compound, case, method, remark, quadrupole coupling C_Q of ¹⁷O [MHz]
a-InGaZnO4 cooled at a rate of 3 × 10¹² K/s, "O atom (bonded to 2 Ga and 1 Zn at 1.82 to 1.95 Å), melt-quench model no. 5, without defects", r2SCAN with semicore states, such values missed their lab check; a learned potential made the glass, 5.10
amorphous In-Ga-Zn oxide (In:Ga:Zn = 1:2:1), "O atom (bonded to 1 In, 1 Ga and 1 Zn at 1.85 to 2.09 Å), defect-free, quenched sample 2", LAK on r2SCAN geometries, such values missed their lab check; a learned potential made the glass, 4.67